transition-state theory on ωB97M-V//r2SCAN+rVV10 run on amorphous HfO2 with 6.7 OH/nm², reaction GaCl3 → GaCl2* + Cl* at a full inhibitor layer of (dimethylamino)trimethylsilane (bound by SiMe3(NMe2) + H* → SiC3H9* + C2H7N; 2.5 per nm²), 1.19 nm² supercell, gas pressure 10 Pa (remark: not checked against measurements; one patch of a glass that a learned potential made; the product can fall back, so it assumes a further step that takes 1 s; with estimated vibrations) finished: log10 of the net rate per site in s⁻¹, ignoring competing reactions (150 °C) = -14.3, log10 of the net rate per site in s⁻¹, ignoring competing reactions (250 °C) = -11.5, log10 of the net rate per site in s⁻¹, ignoring competing reactions (350 °C) = -9.6